Ca$_4$PoTe$_3$ (Pm$\bar{3}$m); PET-MAD-S 1.6 (machine-learned potential); heat of formation: -1.9 eV/atom
PdHg (110) surface (P2$_1$3), 11.0 Å thick layer; MS-PBEl; work function: 4.5 eV
Mo3Rh5 (Amm2), neutral Rh vacancy (site 1 of 3), 32-atom cell; OFR2; density of electronic states g(E) within roughly 0.4 eV on either side of the Fermi level: 0.842 states/eV per atom
Ta4GaTe4Se4 (F-43m); HISS; density of electronic states g(E) within roughly 0.4 eV on either side of the Fermi level: 0.551 states/eV per atom
SrAuAs (11$\bar{2}$0) surface (P$\bar{6}$m2), 11.0 Å thick layer; MS-B86bl; work function: 3.4 eV
Ti$_6$GeSi$_2$ (P31m), neutral Ti vacancy ($\mathrm{V_{Ti}}$) (4-fold site), periodic cell with 54 atoms; DFT-LDA; density of electronic states g(E) within roughly 0.4 eV on either side of the Fermi level: 0.813 states/eV per atom
BaScAuTe$_3$ (001) surface (P2$_1$/m), 9.6 Å thick layer; DFT-LDA; conduction band minimum below the vacuum level: 4.3 eV
Mn$_3$Co$_4$Ga (100) surface (I4/mmm), 6.0 Å thick layer; r²SCAN+rVV10; work function: 4.6 eV
Zr5Pb3 (P63/mcm), Sn substituting for Pb, 1 in 12; DFT (PBEsol); energy of substitution: -0.8 eV
cubic calcium zirconium hexafluoride (001) surface, 12.8 Å thick layer; hybrid DFT (HSE06); surface energy: 0.3 J/m^2
PbZnSeTe, two-dimensional structure; HISS (remark: doubtful); ionization potential: 6.4 eV
Y$_2$NO (R$\bar{3}$m), Cl at the N position ($\mathrm{Cl_{N}}$), on 1 of 7 sublattice sites; r²SCAN+D3(BJ)-ATM; density of electronic states g(E) within roughly 0.4 eV on either side of the Fermi level: 0.252 states/eV per atom
Al$_3$B$_5$N$_5$P$_3$ (Cm), two-dimensional structure, 2-layer; mTASK; hole eff. mass (directional harmonic avg.): 0.280 m₀
cubic tin(IV) oxide (Pa$\bar{3}$), Co at the Sn position ($\mathrm{Co_{Sn}}$), on 1 of 8 sublattice sites; DFT (PBEsol) (remark: doubtful); energy of substitution: 3.7 eV
Sr$_2$TeBr$_2$ (R$\bar{3}$m), two-dimensional structure, 1-layer-thick film; optB88-vdW; ionization potential: 6.0 eV
CoNiCuAl (F$\bar{4}$3m); DFT (PBEsol); volume per atom: 11 Å³ per atom